First-principles data

At the TASK on r²SCAN geometries level, CdTe (F-43m) with Cu on 3.12% of the Cd sites (4.5×10²⁰ cm⁻³) (periodic array of neutral dopants, at the undoped r2SCAN+rVV10 lattice, no spin-orbit coupling) (remark: not checked against measurements) shows a centroid of the majority-spin Cu d resonance in the valence band relative to E_VBM of -0.35 eV, a bottom of the majority-spin Cu d level in the valence band (above the valence band edge) of -0.58 eV, a maximum energy of the majority-spin Cu d level in the valence band, relative to the valence band maximum of -0.30 eV, an occupation of the majority-spin Cu d level in the valence band of 100 % and a share on Cu of the majority-spin Cu d level in the valence band of 29 %.